We ran vdW-DF-cx on rhombohedral SnSi3O6 (space group R-3) (remark: doubtful: it includes the strain energy of another functional's geometry) and found that its energy relative to the R3 ordering with 46% unlike pairs is 24.97 meV/atom.

When rhombohedral HfMg2GeO6 (space group R3) (R3 chemical order, 54% hetero-pairs) is calculated with DFT (r2SCAN), the energy relative to the R3 ordering with 46% unlike pairs is 20.96 meV/atom.